| Formula | Case | Theory | Remark | Result |
|---|---|---|---|---|
| (101) surface of α-cristobalite SiO2 with a single-silanol density of 4.9 nm⁻² | surface O atom (bonded to H, and to Xe of the adsorbate; accepting an H bond from O, donating an H bond to O; 1.4 Å above the adsorbate-free surface's top heavy atom) beside reacted XeF2 (split into FHOXe (with OH from the slab, with no bond to the surface) and F (on Si)), adsorbed at a surface density of 0.61 × 10¹⁴ per cm² | HSE06 ΔSCF on r2SCAN+rVV10 geometries | its lab check passed, but had no case like this; other products may be lower | binding energy Eb of the oxygen 1s level with respect to the vacuum level of the surface without adsorbates (calibrated to one measured line) 537.48 eV; oxygen 1s core-electron binding energy shift (ΔCEBE) from the same level in the substrate -0.47 eV |
| pristine RuAl (110) facet | O atom (bonded to C, and to Ru of the surface; one of 2 alike) of intact adsorbed CoCp(CO)2, adsorbed at a surface density of 1.00 × 10¹⁴ per cm² | r2SCAN ΔSCF on r2SCAN+rVV10 geometries | its lab check passed, but had no case like this | O 1s binding energy (referenced to the Fermi level, calibrated to one measured line) 530.83 eV |
| surface-hydroxylated (0001) α-Al2O3 (areal density of bridging OH = 15.3 nm⁻²) | surface O atom (bonded to 2 Al, and to Zr of the adsorbate; accepting an H bond from O; level with the adsorbate-free surface's top heavy atom) beside the adsorbed product of the step O-H* + Zr(NMe2)4 → O-Zr(NMe2)3* + HNMe2, adsorbed at a surface density of 0.73 × 10¹⁴ per cm² | PBEsol ΔSCF on r2SCAN+rVV10 geometries | its lab check passed, but had no case like this; the product may have lower forms | binding energy Eb of the oxygen 1s level with respect to the vacuum level of the surface without adsorbates (calibrated to one measured line) 533.64 eV; oxygen 1s core-electron binding energy shift (ΔCEBE) from the same level in the substrate -0.70 eV |
| hydroxylated m-HfO2(-111) slab with 2.3 singly coordinated and 2.3 bridge-bonded OH groups per nm² of surface | O atom (bonded to C) of intact adsorbed tricarbonyl(1,3-cyclohexadiene)ruthenium, adsorbed at a surface density of 0.76 × 10¹⁴ per cm² | HSE06 ΔSCF on r2SCAN+rVV10 geometries | its lab check passed, but had no case like this | binding energy Eb of the oxygen 1s level with respect to the vacuum level of the surface without adsorbates (calibrated to one measured line) 539.15 eV; oxygen 1s core-electron binding energy shift (ΔCEBE) from the same level in the substrate 3.95 eV |
| (2×2) phase of fcc-site O on Ir(111) at 1/4 ML coverage | O atom (bonded to O, and to 2 Ir of the surface) of intact adsorbed O3, adsorbed at a surface density of 0.98 × 10¹⁴ per cm² | RPBE ΔSCF on r2SCAN+rVV10 geometries | at best metastable, as a reacted form is lower | O 1s binding energy (referenced to the Fermi level, calibrated to one measured line) 531.73 eV |
| bare amorphous InGaZnO4 | O atom (in CHO2; bonded to C, and to In of the surface) of reacted HCOOH (split into CHO2 (on In and Zn) and H (on O)), coverage 0.86 per nm² | HSE06 ΔSCF on r2SCAN+rVV10 geometries | its lab check passed, but had no case like this; one small patch, and a learned potential made the glass; other products may be lower | binding energy Eb of the oxygen 1s level with respect to the vacuum level of the surface without adsorbates (calibrated to one measured line) 538.24 eV; oxygen 1s core-electron binding energy shift (ΔCEBE) from the same level in the substrate 2.20 eV |
| pristine TiN (100) facet | O atom (bonded to O, and to Ti of the surface; one of 2 alike) of intact adsorbed O3, adsorbed at a surface density of 0.86 × 10¹⁴ per cm² | r2SCAN ΔSCF on r2SCAN+rVV10 geometries | its lab check passed, but had no case like this; at best metastable, as a reacted form is lower | O 1s binding energy (referenced to the Fermi level, calibrated to one measured line) 530.94 eV |
| 0.25 ML O(hcp)/Ru(0001)-(2×2) | surface O atom (bonded to C of the adsorbate; 1.9 Å above the adsorbate-free surface's top heavy atom) beside reacted CF (split into CO (with O from the slab, on Ru) and F (on Ru)), adsorbed at a surface density of 0.99 × 10¹⁴ per cm² | RPBE ΔSCF on r2SCAN+rVV10 geometries | its lab check passed, but had no case like this; other products may be lower | O 1s binding energy (referenced to the Fermi level, calibrated to one measured line) 531.77 eV |
| Mo(110)-(2×1) with 0.5 ML of O in threefold hollow sites | surface O atom (bonded to 3 Mo, and to Hf of the adsorbate; 0.2 Å above the adsorbate-free surface's top heavy atom; one of 2 alike) beside reacted HfCp(NMe2)3 (split into C9H17HfN2 (on Mo and O) and C2H6N (on Mo)), adsorbed at a surface density of 0.89 × 10¹⁴ per cm² | r2SCAN ΔSCF on r2SCAN+rVV10 geometries | its lab check passed, but had no case like this; other products may be lower | O 1s binding energy (referenced to the Fermi level, calibrated to one measured line) 530.71 eV |
| Cl-terminated Si(100)-(2×1) (one Cl per dimer atom) | O atom (in C2H4O; bonded to C, and to Si of the surface) of reacted MeCHO (inserted into a surface Si-Si bond), adsorbed at a surface density of 0.85 × 10¹⁴ per cm² | r2SCAN ΔSCF on r2SCAN+rVV10 geometries | other products may be lower | binding energy Eb of the oxygen 1s level with respect to the vacuum level of the surface without adsorbates (calibrated to one measured line) 537.18 eV |